Calculated properties

When the fcc Rh(111) / 7 atomic planes of Ta-terminated rock-salt TaN(111) / fcc Cu(111) junction (bottom/middle/top, surface cell ratio 12:9:13, ε_max = 1.2%, in-plane rotation of close-packed rows between adjacent crystals 30° (lower interface), 14° (upper interface)) is calculated with r2SCAN (remark: an idealized interface; a layer is distorted or partly rebuilt; a lower structure may exist), the interlayer separation, TaN to upper copper is 2.20 Å, the minimum N–Cu separation across the TaN/upper Cu interface is 3.37 Å and the minimum Ta–Cu separation across the TaN/upper Cu interface is 2.45 Å.
When the Al/TiN/Al via interface, fcc Al(111) on both sides, with 4 atomic planes of rock-salt TiN(001) (bottom to top, 12:10:12 surface-cell matching, strain up to 3.7%, close-packed rows parallel, leads aligned) is calculated with r2SCAN (remark: an idealized interface), the interlayer separation, TiN to upper aluminum is 2.06 Å, the minimum N–Al separation across the TiN/upper Al interface is 2.02 Å and the minimum Ti–Al separation across the TiN/upper Al interface is 2.86 Å.
We ran r2SCAN on the MnP-type NiSi(010) / 7 atomic planes of Ti-terminated rock-salt TiN(111) / MnP-type NiSi(010) junction (listed from the bottom up, matched at 4:15:4 surface cells, strained by up to 3.7%, each crystal's close-packed rows turned from the last one's by 5° then 5°) (remark: an idealized interface) and found that its interplanar spacing across the interface between the lower NiSi and the TiN is 2.16 Å, its shortest Si-N distance across the bottom TiN/NiSi interface is 3.26 Å, its shortest Si-Ti distance across the bottom TiN/NiSi interface is 2.50 Å, its shortest Ni-N distance across the bottom TiN/NiSi interface is 3.16 Å and its shortest Ni-Ti distance across the bottom TiN/NiSi interface is 2.49 Å.
We ran r2SCAN on the bcc W(110) / fcc Ir(111) junction (listed from the bottom up, matched at 14:15 surface cells, strained by up to 1.4%, each crystal's close-packed rows turned from the last one's by 11°) (remark: an idealized interface) and found that its interlayer spacing at the W (bottom)/Ir (top) interface is 2.28 Å and its W–Ir distance of closest approach at the interface with Ir on top of W is 2.48 Å.